First-principles data

Bi3O4Br [P4/mmm, No. 123] / M06 / onset energy of strong light absorption (abs. coeff. 10/μm) 4.567 eV / 589 nm reflectivity 16.26 % / index of refraction at 589 nm 2.351 / 589 nm extinction coefficient 0.000 / index of refraction at 193 nm 2.867 / 193 nm extinction coefficient 1.396
Ni2In2Sb [P-3m1, No. 164] / r2SCAN / ΔEf -0.09 eV atom⁻¹
AuC2N3 [Cmcm, No. 63] / PET-OMAD-S+D3(BJ) (machine-learned potential) / Hill-averaged shear modulus GH 11.51 GPa / VRH Young's modulus 30.59 GPa / νH 0.329
NbW3 [Immm, No. 71], under 2 GPa pressure / LDA / density of states within about 0.2 eV of the Fermi energy 0.400 states/eV per atom / average electron speed at the Fermi level 7.785 10⁵ m/s